DFT results

Formula  Symmetry  System  Theory  Remark  Result  measured
monoclinic Co2GaAs(001) surface  P2_1  14.2 Å thick  SevenNet-l3i5 (machine-learned potential)  -  surface energy per unit area 0.9 J/m^2  -
monoclinic SiO2 (silica)  Cc  (010) facet, 8.8 Å thick  HSE06@PBE  -  ionisation energy 7.9 eV  SiO2 (amorphous): ionisation energy = 9.4 eV
cubic strontium fluoride(111) surface  -  6.6 Å thick  HSE06@PBE  -  theoretical electronic band gap 8.3 eV  -
ferrite (iron)  -  (111) facet, 12.2 Å thick  PBE  -  electronic density of states near the Fermi level (within about 0.2 eV) 1.117 states/eV per atom; spin polarization around the Fermi energy 17.64 %; maximum local spin moment 2.787 μB  -
ZrTiO4  C2  -  PBE  doubtful: it includes the strain energy of another functional's geometry  formation energy from the elements -3.2 eV/atom  ZrTiO4 (Pbcn): formation enthalpy = -2024.1 kJ/mol (298 K)
rhombohedral Mg5Pb  R32  neutral v_Mg (next to 9 Mg and 3 Pb), 24 atoms/cell  PBEsol  doubtful  electronic density of states near the Fermi level (within about 0.4 eV) 0.446 states/eV per atom  -
K3AgH2N2  R3m  -  PBE  doubtful: the cell and its end members may not have kept one structure  ΔE_mix vs. R3m K2HN and R3m Ag2HN -7.196 meV/atom  -
TaNbMoWAs8  Cm  -  PBEsol  -  electronic density of states near the Fermi level (within about 0.4 eV) 0.328 states/eV per atom; ΔE_mix vs. Cm TaNbW2As8 and Cm TaNbMo2As8 -0.579 meV/atom  -
Hf2InC MAX phase  P63/mmc  neutral C vacancy, 32-atom cell, from the pure elements  PBE  -  formation energy 3.4 eV  -
NbMo5  P2/m  (100) surface, 8.3 Å film  PBEsol  doubtful: it includes the strain energy of another functional's geometry  surface energy per unit area 3.6 J/m^2  -
rutile vanadium dioxide(100) surface  -  11.3 Å thick  LDA  -  mean NN distance 1.817 Å; slab thickness d between the centres of the outermost atoms 10.98 Å  -
rhombohedral Hg2AsI  R3m  Te_I, 1/7 substitution  LDA  -  energy of substitution 0.2 eV  -